{"compound": "clean bixbyite Y₂O₃(111) surface", "system": "surface Y atom (bonded to 5 O, and to F of the adsorbate; 1.2 Å below the adsorbate-free surface's top heavy atom) beside reacted hexafluoroacetylacetone (enol) (split into C5HF6O2 (on Y) and H (on O)), adsorption density 0.52 nm⁻²", "method": "HSE06 ΔSCF on r²SCAN+rVV10 geometries", "remark": "its lab check passed, but had no case like this; its calibration, in a metal, may not carry over; other products may be lower; less sure for a transition metal in a compound", "Y 3d5/2 binding energy (referenced to the vacuum level of the adsorbate-free surface, calibrated to one measured line) [eV]": 161.11}